Calculations on LuSiGeNbO8 [I-4m2] with SevenNet-l3i5 (machine-learned potential) yield a lowest optical phonon at the zone centre (negative if imaginary) of 112.0 cm⁻¹. With r²SCAN, we obtain for ordered Hf2.5Zr2.5Pt3 [Amm2] (+1% biaxial strain in the (001) plane) a volume of 19.7 Å³ per atom. With GFN1-xTB (tight binding), we obtain for ordered Ge0.125Si0.875 [R3m] (-0.8% biaxial strain in the (0001) plane) (remark: doubtful: the gap is so narrow that the bands may be inverted) a hole mass (harmonic mean over directions) of 0.290 m_e. With PBE+U, we obtain for AgPbCrF6 [P-31c] a volume of 16.5 Å³ per atom. Calculations on CdGa2O4 [Cc] with GGA-PBE yield a hole mass (harmonic mean over directions) of 0.865 m_e. With LDA+U, we obtain for Nb3VO8 [Cmmm] (remark: not the ground state) a calculated band gap of 0.00 eV. With PBE+D3(BJ), we obtain for 1T-PtSe2 a density of states within about 0.2 eV of the Fermi level of 0.239 states/eV per atom and a mean Fermi velocity of 4.747 10⁵ m/s. With DFT-LDA, we obtain for CsBr [F-43m] (remark: doubtful: it includes the strain energy of another functional's geometry) an energy relative to the rocksalt structure of 154.7 meV/atom. With GGA-PBE, we obtain for NaLiTaNbO6 [C2] (-1.5% uniaxial strain along [001]) a hole mass (harmonic mean over directions) of 1.957 m_e, an energy relative to the unstrained cell of 1.138 meV/atom and a uniaxial stress, positive in tension of -1.487 GPa. Calculations on Fe2CoNi2 [I4mm] (-2.4% uniaxial strain along [001]) with GGA-PBEsol yield a mean transverse strain of 0.872 %. With GGA-PBEsol, we obtain for Nb4VN5 [P-6m2] (-1% biaxial strain in the (0001) plane) a strain normal to the (0001) plane of 0.379 %. With r²SCAN, we obtain for Hf4N3 [I4/mmm] (+1% biaxial strain in the (001) plane, other dimensions held) a mean distance to the nearest neighbour of 2.232 Å, a shortest distance from Hf to its first shell of neighbours of 2.180 Å and a longest distance from Hf to its first shell of neighbours of 2.282 Å.